Ac1 Pr2 Rb3 Te6 [C2/m] by r²SCAN+rVV10 => volume 40.6 Å³ per atom
Ce4 Mo1 O10 [R-3m] by r²SCAN+U => electrons per atom (filled shells, Ce 5d) 1.3, band centre from the valence band top (filled shells, Ce 5d) -3.99 eV, electrons per atom (filled shells, Ce 4f) 0.8, band centre from the valence band top (filled shells, Ce 4f) -2.35 eV, electrons per atom (filled shells, Mo 4d) 3.7, band centre from the valence band top (filled shells, Mo 4d) -3.21 eV
Li1 Mg1 Sn2 Sr1 [I-4m2] by r²SCAN => states at the Fermi level 0.24 per eV per atom
Ca2 N2 O11 Ti6 [Cm] by r²SCAN => electron effective mass 1.50 electron masses
Bi1 O6 Rh1 Ti1 [P312] by r²SCAN => interband ε2 (3 eV) 4.4, interband ε2 (5 eV) 6.9
K2SrV3F12 [C2/m] by r²SCAN+U => volume 16.3 Å³ per atom
Ac2 O7 Sn2 [Fd-3m] by r²SCAN => electron density of states mass 0.30 m_e, effective density of conduction states at 300 K 4.1e+18 per cm³, distance to the next conduction band 2.55 eV, hole mass 2.2 m_e, hole density of states mass 4.9 m_e, effective density of valence states at 300 K 2.8e+20 per cm³
Fe1 Ni1 Rh1 V1 [Pmmm] by r²SCAN => bulk modulus 202 GPa
Ba2 Lu1 O6 U1 [I4/m] by r²SCAN+U => field gradient Vzz (Ba) -8.52 ×10²¹ V/m², field gradient's asymmetry (Ba) 0.00, quadrupole coupling size (Ba) 48.6 MHz, highest NQR line (Ba) 24.3 MHz, field gradient Vzz (Lu) -0.15 ×10²¹ V/m², field gradient's asymmetry (Lu) 0.01
La8Ni2Ru [C2/m] by r²SCAN => site moments (Ru) 0.06 μB
Al1 Ga2 Mg1 Pd4 [R-3m] by r²SCAN => colour CIELAB (L*) 80, colour CIELAB (a*) 14, colour CIELAB (b*) 41, colour CIELAB (C*) 43
Pr2Co2Al [Immm] by r²SCAN => shear modulus 22.7 GPa, Young's modulus 61.5 GPa, Poisson ratio 0.35, density 6.75 g/cm³, hydrostatic bulk modulus 69.4 GPa, universal anisotropy index 0.53
Al1 Au1 Sn1 [P4/nmm] by HSE06 => calculated band gap 0.00 eV
In1 N4 Ta1 Zn2 [Pmn2_1] by r²SCAN => electron effective mass 0.56 electron masses
Rb6AuBr5 [C2/m] by r²SCAN+rVV10 shifted to the HSE06 gap => refractive index at long wavelengths 1.70, electronic permittivity 2.88, refractive index at 589 nm 1.74, birefringence at long wavelengths 0.000, birefringence at 589 nm 0.000, Abbe number 21
La10 P3 Sn3 [P-62m] by r²SCAN => volume 30.9 Å³ per atom